Calculated properties

Formula, Case, Functional, Remark, Energy separation from the monolayer WSe2 VBM up to the (0/-1) transition level [eV]
a Se vacancy with added N near the interface of amorphous HfO2 on monolayer WSe2, 1.6 Å into the monolayer WSe2 from interface 1, HSE06+D3(BJ), one site in one model; this method missed its lab check, 0.31